[DFT-PBE] InN₄ScY₂(112̄0) surface (space group #166), 8.4-Å-thick slab: electron affinity = 2.7 eV
[rVV10] 3R-MoSe2 (space group R3m), sheet, 2 layers (remark: doubtful): electron affinity = 4.1 eV
[r2SCAN+D3(BJ)] ordered GaP₀.₄As₀.₆(100) surface (space group #44), 7.9-Å-thick slab: electron affinity = 4.0 eV
[DFT-PBEsol] alpha-CsFO₂S(010) surface, 6.3-Å-thick slab: electron affinity = 2.0 eV
[r2SCAN+D4] Sb2SeTe2 (space group R3m), sheet, 1 layer (remark: doubtful): electron affinity = 4.6 eV
[DFT-r2SCAN] CuInSSe(010) surface (space group #9), 8.0-Å-thick slab: electron affinity = 4.2 eV
[DFT-r2SCAN] Sb₂Te₃ (space group #166), isolated sheet, 1 monolayer: electron affinity = 4.0 eV
[DFT-PBE] GeSe2 (space group I-42d), (110) surface, 15.0 Å film: electron affinity = 4.7 eV
[DFT-PBE] S₃Sb₄SeTe₂, isolated sheet (remark: doubtful): electron affinity = 4.5 eV
[DFT-r2SCAN] rock-salt AgBr(001) surface, 14.6-Å-thick slab: electron affinity = 4.3 eV; vs experiment: AgBr (Fm-3m): electron affinity = 3.5 eV (p-type)
[PBE0] MgO₆V₂(110) surface (space group #12), 12.7-Å-thick slab: electron affinity = 4.0 eV
[vdW-DF] AlN₃Sc₂(101̄0) surface (space group #164), 8.0-Å-thick slab: electron affinity = 2.9 eV
[DFT-PBE] Bi₂CaMg₂(112̄0) surface (space group #164), 7.2-Å-thick slab: electron affinity = 3.8 eV
[PBE0@PBE] zinc-blende Si₀.₅Ge₀.₅(110) surface, 11.7 Å slab, dangling bonds saturated with H: electron affinity = 2.9 eV
[DFT-PBEsol] In2AlN3, (100) film, about 10 Å thick (on the ordered crystal's own axes): electron affinity = 4.5 eV
[DFT-PBE] tetragonal O₃SrTi(100) surface, 8.2-Å-thick slab (remark: doubtful: the cells may differ in a second way, such as a distortion that only some of them made, so their differences needn't come from the stated change): electron affinity = 3.7 eV; vs experiment: O3SrTi (Pm-3m): electron affinity = 3.9 eV
[DFT-PBE] corundum-type In₂O₃(0001) surface (space group #167), 9.8-Å-thick slab: electron affinity = 5.0 eV; vs experiment: In2O3 (Ia-3): electron affinity = 4.5 eV
[DFT (LDA)] H2MgO2, sheet: electron affinity = 0.3 eV
[DFT-PBEsol] B3PN2, sheet: electron affinity = 2.7 eV
[PBE+D3(BJ)] ordered In₀.₅Ga₀.₅Se (space group #160), isolated sheet, 4 layers thick (remark: doubtful): electron affinity = 4.4 eV
[r2SCAN+rVV10] zinc-blende InSb(110) surface, 7.0-Å-thick slab: electron affinity = 4.3 eV; vs experiment: electron affinity = 4.59 eV (single crystal, (110) face, photoelectric threshold minus gap)
[DFT-PBE] MgCd2Se3 (space group P63mc), (10-10) surface, 11.3 Å film: electron affinity = 4.4 eV
[rev-vdW-DF2] ordered AlP₀.₂As₀.₈(112̄0) surface (space group #160), 8.0-Å-thick slab: electron affinity = 4.4 eV
[DFT (LDA)] Br₂InNbP₂ (space group #6), isolated sheet, 1 monolayer: electron affinity = 5.7 eV